DFT results

formula	symmetry	system	theory	remark	result
monoclinic Sr2TiO9P2	No. 9	N_O defect, on the 4a site, fractional coordinates 0.38, 0.13, 0.29	r2SCAN with HSE06 band edges	-	charge-state transition level (3+/2+) referenced to the VBM 0.39 eV; charge-state transition level (3+/2+) under the CBM 4.15 eV
tetragonal VNbCu6Te8	No. 111	Vac_Cu defect, Wyckoff 2f, x = 0.5, y = 0, z = 0.5	r2SCAN+rVV10 with HSE06 band edges	-	charge-state transition level (0/-) referenced to the VBM 0.07 eV; charge-state transition level (0/-) under the CBM 1.29 eV
rhombohedral SrBa2TeO6	No. 148	N_O defect	DD-RSH-CAM	-	charge-state transition level (0/-) referenced to the VBM 3.74 eV; charge-state transition level (0/-) under the CBM 3.26 eV
cubic BN	No. 216	H_i-V_N	r²SCAN	the atom fills the vacancy; v_N–H_i can rearrange into a lower defect	charge-state transition level (2+/+) referenced to the VBM 2.51 eV
tetragonal NbLaO4	-	V_La defect	r2SCAN with HSE06 band edges	further charges may be stable	charge-state transition level (3+/2+) referenced to the VBM 0.24 eV; charge-state transition level (3+/2+) under the CBM 5.54 eV; charge-state transition level (2+/+) referenced to the VBM 0.70 eV; charge-state transition level (2+/+) under the CBM 5.08 eV; charge-state transition level (+/2-) referenced to the VBM 1.40 eV; charge-state transition level (+/2-) under the CBM 4.38 eV
LuBiO3	Pnma	O vacancy, site 8d at 0.18 0.56 0.67	DD-RSH-CAM	further charges may be stable	charge-state transition level (2+/0) referenced to the VBM 2.53 eV; charge-state transition level (2+/0) under the CBM 1.97 eV
tetragonal HfSiO4	No. 141	V_O-Al_Si	PBE0	-	charge-state transition level (2+/+) referenced to the VBM 0.92 eV; charge-state transition level (+/0) referenced to the VBM 4.32 eV; charge-state transition level (0/-) referenced to the VBM 4.54 eV; charge-state transition level (-/2-) referenced to the VBM 7.28 eV; charge-state transition level (2-/3-) referenced to the VBM 7.36 eV
HgCd2Se3	Cc	N on Se's site, site 4a at 0.37 0.25 0.63	r2SCAN+rVV10 with HSE06 band edges	-	charge-state transition level (0/-) referenced to the VBM 0.04 eV; charge-state transition level (0/-) under the CBM 0.90 eV
double perovskite MoMgBa2O6	-	Nb_Mo defect	HSE	further charges may be stable	charge-state transition level (+/0) referenced to the VBM 0.49 eV; charge-state transition level (+/0) under the CBM 2.97 eV; charge-state transition level (0/-) referenced to the VBM 0.65 eV; charge-state transition level (0/-) under the CBM 2.81 eV
monoclinic Nb2TiO7	No. 8	V_O defect, on the 2a site, fractional coordinates 0.54, 0, 0.55	r2SCAN with HSE06 band edges	further charges may be stable; By its imaginary polar vibration the perfect crystal would distort at 0 K, and these numbers are for the undistorted form	charge-state transition level (2+/+) referenced to the VBM 3.49 eV; charge-state transition level (2+/+) under the CBM 0.04 eV
cubic ZrSr6O8	No. 225	Zr_i defect	DD-RSH-CAM	-	charge-state transition level (0/-) referenced to the VBM 6.58 eV; charge-state transition level (0/-) under the CBM 0.34 eV; charge-state transition level (-/2-) referenced to the VBM 6.58 eV; charge-state transition level (-/2-) under the CBM 0.34 eV
orthorhombic Ge5Te4S	No. 44	V_S defect	r2SCAN+rVV10 with HSE06 band edges	further charges may be stable	charge-state transition level (0/-) referenced to the VBM 0.00 eV; charge-state transition level (0/-) under the CBM 0.55 eV; charge-state transition level (-/2-) referenced to the VBM 0.00 eV; charge-state transition level (-/2-) under the CBM 0.55 eV
BiSnBS4	P21	Sn on Bi's site	r2SCAN+rVV10 with HSE06 band edges	further charges may be stable	charge-state transition level (0/-) referenced to the VBM 0.40 eV; charge-state transition level (0/-) under the CBM 1.66 eV
wurtzite GaN	No. 186	H_i-Fe_Ga	HSE	-	charge-state transition level (+/0) referenced to the VBM 1.39 eV; charge-state transition level (+/0) under the CBM 1.80 eV
ScI3	R-3	V on Sc's site	HSE	-	charge-state transition level (0/-) referenced to the VBM 1.37 eV; charge-state transition level (0/-) under the CBM 1.68 eV
zinc-blende SiGe	-	V_Si defect, ordered mixed crystal	HSE	-	charge-state transition level (+/0) referenced to the VBM 0.14 eV; charge-state transition level (+/0) under the CBM 0.96 eV; charge-state transition level (0/-) referenced to the VBM 0.37 eV; charge-state transition level (0/-) under the CBM 0.73 eV; charge-state transition level (-/2-) referenced to the VBM 0.86 eV; charge-state transition level (-/2-) under the CBM 0.24 eV